1. Sr2RhAuC (P4/mmm): PET-OMat-S (machine-learned potential) volume 23.5 Å³ per atom
2. SrInSn4 (Immm), neutral In vacancy, 24-atom cell, from the pure elements: GGA-PBEsol formation energy 0.34 eV
3. YSb4Te7 (P-3m1), neutral Sb interstitial, 36-atom cell: r²SCAN+D3(BJ) density of states within about 0.4 eV of the Fermi level 0.177 states/eV per atom
4. SrAuP (Cmc2₁), (100) surface, 12.0 Å thick film: MS1 (remark: doubtful: it includes the strain energy of another functional's geometry) surface energy 0.37 J/m²
5. ScHfCu, (100)-oriented film, thickness ~8 Å, Ni replacing the outermost Cu atoms: MGGAC work function 3.66 eV
6. Ca₉In₄ (I4/m), (101) surface, 9.8 Å thick film: r²SCAN mean distance to the nearest neighbour 3.182 Å, distance between the film's outermost nuclei 8.440 Å, shortest distance between two atoms 3.101 Å
7. Mo₃RuCo₂Si₃ (P3m1), (112̄0) surface, 5.9 Å thick film: r²SCAN+rVV10 work function 4.47 eV
8. Ag2S (P212121): r²SCAN+D4 (remark: doubtful: it includes the strain energy of another functional's geometry) formation energy -0.15 eV per atom [lab value: Ag2S (P21/c): formation enthalpy -7.6 kcal/mol (298 K)]
9. Si2C (P2/m), (110) surface, 7.7 Å film: SCAN+rVV10 density of states within about 0.2 eV of the Fermi level 0.188 states/eV per atom
10. thulium trihydride (P6₃/mmc): GGA-PBEsol net magnetic moment 0.43 μB per atom
11. NaRaIrH₆ (F4̄3m): HSE volume 14.0 Å³ per atom
12. Rb₂NaCuF₆ (Fm3̄m), Au dopant on a Cu site, 1 in every 4 substituted: optB86b-vdW (remark: doubtful: it includes the strain energy of another functional's geometry) substitution energy 2.51 eV
13. indium niobate (P2/c), Ni dopant on an In site, 1 in every 4 substituted: vdW-DF-cx net spin moment of the cell 2.997 μB, largest spin moment on one atom 1.821 μB
14. V2PdAuNi8 (P-4m2): GGA-PBEsol energy of mixing from VPdNi4 and VAuNi4 in the F-43m structure -4.115 meV/atom
15. Ta₂NbMoB₄ (Amm2), neutral B vacancy (site 2 of 3), 24-atom simulation cell: r²SCAN density of states within about 0.4 eV of the Fermi level 0.229 states/eV per atom
16. TiVAl₂ (P4/mmm), (110) surface, 7.7 Å thick film: HSE work function 4.18 eV